First-principles data

cubic Fe(100)/cubic Au(100) interface, lattice match 2 by r2SCAN+rVV10 -> interface separation energy 3.94 J m⁻², minimum distance across the interface d_min 2.70 angstrom, work function difference (Fe minus Au) -1.33 eV
hexagonal V₂AlC(0001)/tetragonal ZrO₂(100) interface, lattice match 2 by r2SCAN+rVV10 (remark: this method failed a lab check: work of separation) -> interface separation energy 2.33 J m⁻²
tetragonal CaMoO₄(001)/cubic FeS₂(100) interface by r2SCAN+rVV10 -> interface separation energy 1.37 J m⁻², minimum distance across the interface d_min 2.05 angstrom, interface dipole Δ -0.294 eV
orthorhombic CaAg(010)/cubic Au(111) interface by r2SCAN+rVV10 -> interface separation energy 2.22 J m⁻², minimum distance across the interface d_min 2.76 angstrom, work function difference (CaAg minus Au) -2.40 eV
Ni(001)/SnO₂(110) interface by r2SCAN+rVV10 (remark: this method failed a lab check: a work of adhesion's change between two substrates) -> work of interfacial separation per unit area 2.04 J m⁻², W_adh (upper limit 2 × metal surface energy) 2.04 J m⁻², contact angle (CA) 108 deg
orthorhombic Ti₃B₄(001)/hexagonal SrPd₅(112̄1) interface by r2SCAN+rVV10 -> interface separation energy 3.80 J m⁻², minimum distance across the interface d_min 2.31 angstrom, work function difference (Ti₃B₄ minus SrPd₅) -0.169 eV
monoclinic MoO₂(101̄)/cubic Cu(100) interface, lattice match 4 by r2SCAN+rVV10 -> interface separation energy 1.43 J m⁻², minimum distance across the interface d_min 1.87 angstrom, work function difference (MoO₂ minus Cu) 0.230 eV
monoclinic Ag₂SiS₃(101̄)/hexagonal WSe₂(0001) interface by r2SCAN+rVV10 -> interface separation energy 0.226 J m⁻², minimum distance across the interface d_min 2.84 angstrom, interface dipole Δ 0.370 eV